Computed values

We ran DD-r²SCANH with spin-orbit coupling on Na₂CuAlP₂ in Ibam and found that its calculated E_gap is 2.2 eV.
We ran HSE06 on V₄AlC₃ MAX phase and found that its calculated E_gap is 0.0 eV.
We ran DD-r²SCANH with spin-orbit coupling on AgCd₂InS₄ in Pmn2₁ and found that its calculated E_gap is 2.3 eV.
Experimentally, CdS (P63mc) has a band gap of 2.42 eV (bulk). We ran DD-RSH-CAM with spin-orbit coupling on greenockite (cadmium sulfide) and found that its calculated E_gap is 2.8 eV.